Cd4SbPBr2 (space group Pc) by r²SCAN+rVV10 -> shear modulus 7 GPa, Young's modulus 19 GPa
(110) CuLiPo surface (space group F-43m) by r²SCAN -> surface energy 0.45 J/m2
Cd5Mg3Se16 (space group R-3), temperature: 600, bands: hse06, carriers: holes, doping: 19 by AMSET without the carriers' screening of phonons (r²SCAN's bands fitted to HSE06's, with spin-orbit coupling) -> mobility of holes at 600 K by AMSET 13 cm²/(V s), mobility of holes at 600 K by AMSET along the second-best axis 13 cm²/(V s), share of polar phonons in the pure crystal's scattering of holes at 600 K 97 %, rate at which polar phonons scatter holes in the pure crystal at 600 K 210.1 per ps, mobility with 10¹⁹ holes per cm³ at 600 K by AMSET 12 cm²/(V s), conductivity with 10¹⁹ holes per cm³ at 600 K by AMSET 19 S/cm
Pt2TiO6 (space group P42/mnm), temperature: 300 by HSE06 -> lattice thermal conductivity in its best direction at 300 K by the Boltzmann equation in HSE06 40.48 W/(m K), mean lattice thermal conductivity with one isotope of each element at 300 K by the Boltzmann equation in HSE06 34.21 W/(m K), share of the heat-carrying phonons' scattering that is by four-phonon collisions at 300 K by the Boltzmann equation in HSE06 2.8 %, free path beyond which half of the heat is carried at 300 K by the Boltzmann equation in HSE06 105.6 nm, lattice thermal conductivity along a at 300 K by the Boltzmann equation in HSE06 30.40 W/(m K), lattice thermal conductivity along b at 300 K by the Boltzmann equation in HSE06 30.40 W/(m K)
rock salt carborundum by r²SCAN -> root-mean-square Fermi velocity 4.27 10⁵ m/s, plasma frequency along a 2.80 eV, plasma frequency along b 2.80 eV, plasma frequency along c 2.80 eV
HgZnSi2As3P (space group Pc) by r²SCANh -> formation energy -0.20 eV/atom
PbCsSb (space group P63mc) by r²SCAN+rVV10 -> shear modulus 12 GPa, Young's modulus 29 GPa
SrWO4 (strontium tungsten oxide) (space group P21/c) by r²SCAN+U -> volume 13.3 Å³/atom
TiO2 (titania) (space group Pbcn), (012) slab by r²SCAN (remark: perhaps lowered by a distortion) -> surface energy 1.27 J/m2 [experimental value: TiO2 (rutile, P42/mnm): mean surface energy 2.2 J/m² (surface enthalpy)]
FeTeO3 (space group Pnma), double counting: following, bands: pbesol, kelvin: 600, wavelength: 633 by PBEsol+DMFT at 600 K with no U on the anions -> gap of the paramagnet in DMFT's optics 2.1 eV, reflectance at 633 nm by DMFT 18 %, absorption coefficient at 633 nm by DMFT 0.0 per μm, photon energy at which an insulator's absorption reaches 5 per μm by DMFT 3.0 eV, solar absorptance of a 200 nm film by DMFT 13 %
Pt3Re4 (space group P-3m1) by r²SCAN -> resistivity at 300 K 30.1 μΩ cm
β-HfB2O5 by HSE06 -> calculated band gap 6.30 eV